DFT results

Q: What does PBEsol give for Cd2Si (Fm-3m)?
A: The formation energy per atom is 0.20 eV per atom.

Task: estimate the PBEsol result for Au4Ca3Sc (No. 123).
Answer: formation energy per atom -0.76 eV per atom

Q: What does AM05 give for Au2Co2InSb (No. 187) (remark: doubtful: it includes the strain energy of another functional's geometry)?
A: The formation energy per atom is 0.13 eV per atom.

Q: What does PBEsol give for Al2CoCu (No. 67)?
A: The formation energy per atom is -0.41 eV per atom.

Q: What does r2SCAN give for Al7AsP2Sb4 (No. 160)?
A: The formation energy per atom is -0.37 eV per atom.

Q: What does PBEsol give for WGeSi2O8 (P3)?
A: The formation energy per atom is -2.03 eV per atom.

Q: What does MS0 give for Zr2Rh4NiIr (Cmmm) (remark: doubtful: it includes the strain energy of another functional's geometry)?
A: The formation energy per atom is -0.71 eV per atom.

Task: estimate the PBEsol result for GeRhF6 (R-3).
Answer: formation energy per atom -1.86 eV per atom